RPBE predicts that interstitial N at the coincidence interface of Pnma NiSi(010) with Ta-terminated WC-type TaN(0001) (one solute atom per 1.42 nm², matched at 5:19 surface cells, rotated by 7.4°, TaN strained by 3.5% and -3%) (remark: not checked against measurements; an idealized interface, with no sites tried inside the TaN) has an E_seg at the most stable site, relative to a bulk NiSi interstitial site (negative = bound) of -2.59 eV.